Crystal & Space group & System & Method & Result \\
\hline
zincblende cobalt mononitride & - & -3% axial strain in the [110] direction & r2SCAN meta-GGA & density 6.516 g/cm³; mean distance to the nearest neighbour 1.812 Å; shortest distance from N to its first shell of neighbours 1.812 Å; longest distance from N to its first shell of neighbours 1.832 Å; mean transverse strain 1.198 % \\
Hf3TiCN3 & Pm-3m & - & r2SCAN meta-GGA & density 11.61 g/cm³; mean distance to the nearest neighbour 2.251 Å; lattice constant a 4.501 Å; mean distance from the Ti site to its 6 nearest neighbours 2.251 Å \\
Hf$_{2}$PdAg & Fm$\bar{3}$m, no. 225 & - & r2SCAN meta-GGA & density 12.62 g/cm³; mean distance to the nearest neighbour 2.901 Å; lattice constant a 6.699 Å; mean distance from the Hf site to its 8 nearest neighbours 2.901 Å \\
In$_{2}$GaP$_{2}$As & Cm, no. 8 & - & r2SCAN meta-GGA & density 4.900 g/cm³; mean distance to the nearest neighbour 2.450 Å; lattice constant a 13.65 Å; lattice constant b 4.100 Å; lattice constant c 5.837 Å; β of the conventional cell 115.2 ° \\
Pb$_{2}$Hg$_{4}$STe$_{5}$ & P3m1, no. 156 & - & r2SCAN meta-GGA & density 7.054 g/cm³; mean distance to the nearest neighbour 2.861 Å; lattice constant a 4.573 Å; lattice constant c 24.52 Å; mean distance from the Pb site to its 4 nearest neighbours 3.105 Å \\
SrGaB$_{2}$S$_{2}$O$_{4}$ & P$\bar{1}$, no. 2 & - & r2SCAN meta-GGA & density 3.695 g/cm³; mean distance to the nearest neighbour 1.646 Å; lattice constant a 5.008 Å; lattice constant b 5.505 Å; lattice constant c 5.859 Å; mean distance from O to its nearest neighbour 1.343 Å \\
BeLi2Br4 & I-42m & - & r2SCAN meta-GGA & density 3.089 g/cm³; mean distance to the nearest neighbour 2.293 Å; lattice constant a 5.983 Å; lattice constant c 10.29 Å; mean distance from the Li site to its 4 nearest neighbours 2.535 Å \\
zinc cyanamide (ZnCN$_{2}$) & C2/m, no. 12 & - & r2SCAN meta-GGA & density 4.120 g/cm³; mean distance to the nearest neighbour 1.465 Å; mean distance from Zn to its 6 nearest neighbours 2.175 Å \\
PdAgNiSn$_{2}$ & P3m1, no. 156 & - & r2SCAN meta-GGA & density 9.249 g/cm³; mean distance to the nearest neighbour 2.669 Å; lattice constant a 4.368 Å; lattice constant c 5.545 Å; mean distance from the Ag site to its 11 nearest neighbours 2.962 Å \\
Ir$_{3}$RhCu & Cm, no. 8 & - & r2SCAN meta-GGA & density 18.09 g/cm³; mean distance to the nearest neighbour 2.655 Å; lattice constant a 8.468 Å; lattice constant b 3.798 Å; lattice constant c 5.978 Å; β of the conventional cell 134.8 ° \\
HgCu3O2 & P2 & - & r2SCAN meta-GGA & density 7.872 g/cm³; mean distance to the nearest neighbour 1.925 Å; lattice constant a 5.179 Å; lattice constant b 4.108 Å; lattice constant c 8.699 Å; β of the conventional cell 105.3 ° \\
BiInTe3 & P21/m & - & DFT (PBEsol) & density 6.891 g/cm³; mean distance to the nearest neighbour 2.864 Å; lattice constant a 7.311 Å; lattice constant b 4.447 Å; lattice constant c 10.48 Å; β of the conventional cell 91.88 ° \\